TiCo4Al3 (I4/mmm), at 12 gigapascals | MGGAC | N(E) within ~0.2 eV of EF: 0.461 states/eV per atom | spin polarization near the Fermi level: 72.06 % | largest on-site spin moment: 0.517 μ_B
TiMn2Mg (P4/mmm) | DFT (PBEsol) (remark: doubtful; without LO-TO splitting) | highest phonon wavenumber at q = 0 (without LO–TO splitting): 363 cm⁻¹
Li4Nb4SO7 (Cm), +2.25% (001) biaxial strain | hybrid DFT (HSE06) | calculated Eg^dir: 2.134 eV
MgBe3SeTe3 (Amm2) | DFT (PBEsol) | cell volume per atom: 23.5 Å³/atom